DFT results

Crystal	Symmetry	Case	Theory	Remark	Result	measured
PtIn	P63/mmc	(10-10) facet, sites: 1	RPA, on RPBE's structures	-	adsorption energy of H in the RPA -0.39 eV; adsorption energy of S in the RPA -0.42 eV; adsorption energy of H less that of S in the RPA 0.03 eV	-
IrAsSe	P213	-	r2SCAN meta-GGA	-	density 10.79 g/cm³; cohesive energy 4.77 eV/atom	IrAsSe (pyrite type, Pa-3): density = 10.97 g/cm³ (298 K, X-ray density)
VAl4	P21/m	-	r2SCAN, for its lowest face	-	surface energy 0.87 J/m²; work function 4.19 eV	-
ordered Mg0.8Zn0.2O	I4/mmm	-	HSE06 hybrid DFT	-	volume 9.4 Å³ per atom	-
Sr2(AsO4)Cl	P21/c	-	r2SCAN meta-GGA	-	magnetic moment 0.00 μB per atom	-
Ba3Ge5Si	P31m	-	r2SCAN+rVV10	-	shear modulus 34 GPa; Young's modulus 84 GPa	-
KBaTiTaO6	R3m	-	r2SCAN meta-GGA	-	volume 12.9 Å³ per atom	-
Ru3BiSb5	Pc	-	r2SCAN+rVV10	-	density 9.54 g/cm³; energy above competing phases 15 meV/atom; cohesive energy 4.30 eV/atom	-
In7AlAs8	F-43m	-	HSE06 hybrid DFT	-	theoretical band gap with spin-orbit coupling 0.58 eV	-
forsterite (Mg2SiO4)	Pnma	-	derived from a search for surface states (r2SCAN)	-	share of the crystal's semilocal gap that the face keeps 82 %	-
Sr2HgBi	P4/mmm	(111) surface	r2SCAN+rVV10	-	surface energy 0.65 J/m²	-
Hg2Ta2O7	C2/c	-	HSE06 hybrid DFT	-	magnetic moment 0.00 μB per atom	-
Sr5Cr2O7	Immm	-	r2SCAN meta-GGA	-	shear modulus 67 GPa; Young's modulus 165 GPa	-
Nb5N6	P63/mcm	(11-20) facet	r2SCAN meta-GGA	-	work function 3.68 eV	-
Be4PoTe3	Pmn21	(120) facet	r2SCAN+rVV10	-	surface energy 0.50 J/m²	-
ordered Nd2Te0.5Se2.5	P21/m	-	r2SCAN+rVV10	-	formation energy -2.15 eV per atom	-
defect chalcopyrite CdAl2Te4	-	-	HSE06 hybrid DFT	-	theoretical least direct gap 2.58 eV	-
cerium brannerite (CeTi2O6)	-	-	r2SCAN meta-GGA	-	theoretical band gap 2.24 eV	band gap = 2.7 eV
Sr3(AsO4)2	R-3m	-	HSE06 hybrid DFT	-	theoretical least direct gap 6.27 eV	-
ordered K6Mg0.75Hg0.25I8	Pm-3m	-	HSE06 hybrid DFT	-	theoretical band gap 2.97 eV	-
MgZn2In4Al3SnSbN12	P1	N vacancy (V_{N})	a hydrogen-like model (on r2SCAN's band mass)	a hydrogen-like estimate	defect's donor level by DD-RSH-CAM, below the conduction-band bottom 0.02 eV; defect's deepest level by DD-RSH-CAM, from the nearer band edge 0.02 eV	-
Ba4ZnInNb2O12	P4/mmm	-	r2SCAN meta-GGA	-	volume 14.0 Å³ per atom	-
InAlP2	Pna21	(110) surface	r2SCAN meta-GGA	-	surface energy 0.78 J/m²	-
Ca3MoO6	P21/c	-	r2SCAN meta-GGA	-	shear modulus 67 GPa; Young's modulus 172 GPa	-